PBEsol ΔSCF on r2SCAN+rVV10 geometries predicts that a C atom (in C8H11O2Si; bonded to H and 2 C; one of 5 alike) of the adsorbed product of the step O-H* + SiPh(OMe)3 → O-SiPh(OMe)2* + MeOH on α-cristobalite SiO2(101) with 4.9 single silanols per nm² (coverage 0.61 per nm²) (remark: not checked against measurements; the product may have lower forms) has a core-level C 1s binding-energy shift (relative to C bonded to H and 2 C in gaseous SiPh(OMe)3, 1.39 and 1.40 Å from its heavy neighbours) of 0.30 eV.